Simulation summary

At the AM05 level, a V<sub>Sr</sub><sup>×</sup> center (20-fold site) in Sr<sub>3</sub>Ag<sub>2</sub>Ga<sub>7</sub> (space group No. 12) (36-atom supercell, referenced to the pure elements) (remark: doubtful: it includes the strain energy of another functional's geometry) shows a defect formation enthalpy ΔH<sub>f</sub> of 2.72 eV.